Within r²SCAN, from the optical spectrum, PtMn3Ti4 (Pmmm) is found to have a conduction-electron plasma energy of 3.98 eV. Within r²SCAN, from the optical spectrum, PtTh2As2 (P6_3/mmc) is found to have a conduction-electron plasma energy of 1.97 eV.